formula & case & theory & remark & mean ICOHP per Cl-W bond, added Cl with 1 W neighbors [eV] & mean Cl-W bond order (ICOBI) for added Cl bonded to 1 W \\
\hline
initially bare WO$_3$(001) (monoclinic phase) + 0.9 HCl/nm² adsorbed & 1.08 nm² cell & r2SCAN+rVV10 & from a provisional projection & -3.06 & 0.48 \\